Formula  Space group  Case  Method  Near-Fermi-level density of states (DOS, window half-width ≈ 0.2 eV) [states/eV per atom]  Maximum local spin moment [Bohr magnetons]  Maximum on-site orbital magnetic moment (absolute value) [Bohr magnetons]
MnCrCaP<sub>2</sub>  I-4m2  biaxially strained by -3% in the (100) plane  PBEsol+SOC  0.568  1.604  0.022